Calculated properties

polar orthorhombic HfO₂ whose cation sites are 6.25% Gd and 3.12% Si, with 1.56% of the O sites vacant to compensate, zero stress, one Hf₂₉Gd₂SiO₆₃ special quasirandom structure (SQS) by r2SCAN+rVV10 (remark: not checked against measurements) -> bulk modulus (Voigt–Reuss–Hill average) 209 GPa, shear modulus (Voigt–Reuss–Hill average) 99 GPa
alpha-Al₂O₃, As in an interstitial position (Asᵢ), each chemical potential set to the energy per atom of the pure element by hybrid DFT (HSE06) (remark: a lower state may be missing; not checked against measurements) -> defect formation energy at mid-gap 9.93 eV, preferred defect charge q with the electron chemical potential at mid-gap 3 e, formation energy at the VBM for charge state +3 -2.24 eV, formation energy at the VBM for charge state +1 6.29 eV, formation energy at the VBM for charge state -1 17.77 eV
TiN in Fm-3m, interstitial H, another low site, H next to 1 N, 1.00 Å from the nearest ideal N site by PBEsol on rescaled r2SCAN geometries (remark: not checked against measurements) -> ZPE-uncorrected site energy measured from the r2SCAN-preferred hydrogen site (coordination of 4 Ti and 4 N) 0.09 eV
the gas-phase dissociation InCpMe2⁻ (rearranged) → InMe2 + Cp⁻ by ωB97M-V//ωB97X-D3(BJ) (remark: not checked against measurements) -> reaction energy for dissociation at 0 K 1.33 eV
the reaction Al(CH2CHCH2)Cl* → AlCl* + CH2CHCH2* on Al/Co-terminated CoAl(110) by harmonic transition-state theory on rev-vdW-DF2 (remark: this method missed its lab check on barriers) -> log10 of the forward rate coefficient in s⁻¹ at 200 °C 11.7, log10 of the forward rate coefficient in s⁻¹ at 300 °C 11.9, log10 of the forward rate coefficient in s⁻¹ at 400 °C 12.0, log10 of the reverse reaction rate per site in s⁻¹ at unit coverages and 300 °C 9.1
InGaZnO₄ in P2/m, pair made of F incorporated on the O sublattice and Li incorporated on the Zn sublattice (FO–LiZn), Ga and Zn ordered in rows, charge +2, spin 1, on the O site with 3 In and 1 Zn at a mean 2.12 Å, about C1 symmetry by r2SCAN on HSE06 geometries -> total fluorine spin population 0.01 electrons, total gallium spin population -0.04 electrons, total indium spin population -0.01 electrons, total lithium spin population -0.01 electrons, total oxygen spin population 1.98 electrons, total zinc spin population 0.06 electrons
an isolated pair of neutral Xe and Ta atoms, lowest electronic state found, relative to the separate atoms by scalar-relativistic Hartree-Fock (remark: not checked against measurements; lacks spin-orbit coupling, which matters here) -> interaction potential at an internuclear distance of 2 Å 8.752 eV, interaction potential at an internuclear distance of 2.2 Å 4.417 eV, interaction potential at an internuclear distance of 2.4 Å 2.275 eV, interaction potential at an internuclear distance of 2.6 Å 1.241 eV, interaction potential at an internuclear distance of 2.8 Å 0.752 eV, interaction potential at an internuclear distance of 3 Å 0.522 eV
the Σ5 (001) twist grain boundary in CsCl-type RhAl by LAK + Landauer transport (remark: the same calculation in r2SCAN missed its lab check on pure metals' clean boundaries) -> area-specific resistance 3.84 fΩ m², mean reflection coefficient for electrons 63.5 %, ballistic Landauer conductance per unit area 0.1653 ×10¹⁵ S/m²